Simulation summary

Compound  Case  Method  Remark  log10[k(250 °C)/s⁻¹] for the adsorbed precursor state reacting
amorphous SiO2 with 4.1 OH per nm²  reaction O-H* + HfCp2Me2 → O-Hf(C5H5)2Me* + CH4 (HfCp2Me2 = bis(cyclopentadienyl)dimethylhafnium) at a full inhibitor layer of acetic acid (bound by AcOH + OH* → C2H3O2* + H2O; 3.4 per nm²), 1.45 nm² cell, gas at 10 Pa  transition-state theory on HSE06-D3(BJ)//r²SCAN+rVV10  not checked against measurements; one patch of a glass that a learned potential made; the slab has a lower form; with estimated vibrations  -4.1